DFT results

Calculations on the reaction Ru(dmpd)2* + H* → Ru(dmpd)* + Hdmpd* on Ru(10-15) (Hdmpd: 2,4-dimethyl-1,3-pentadiene, dmpd: 2,4-dimethylpentadienyl) with RPBE//rev-vdW-DF2 (remark: this method puts whole depositions too far uphill) yield a ΔE_rxn (species adsorbed separately) of -2.38 eV.

Calculations on the reaction CH3C(CH2)N* + O* → CH3C(CH)N* + OH* on Mo(110) with optB88-vdW//rev-vdW-DF2 (remark: not checked against measurements) yield a ΔE_rxn (species adsorbed separately) of 0.71 eV.